Simulation summary

orthorhombic ordered Cs₀.₅Na₀.₅Sb (space group Pnma)
functional: r2SCAN+rVV10
mean Bader basin volume (Cs): 39.9 Å³
mean Bader basin volume (Na): 11.6 Å³
mean Bader basin volume (Sb): 49.7 Å³